Simulation summary

r2SCAN meta-GGA gives PtAuSe2 in P2/m an average of the 3 shortest interatomic distances from the Se site of 2.477 Å.
r2SCAN meta-GGA gives CaCuFeGe2 in I-4m2 (remark: not the ground state; doubtful) a heat of formation of -0.33 eV per atom.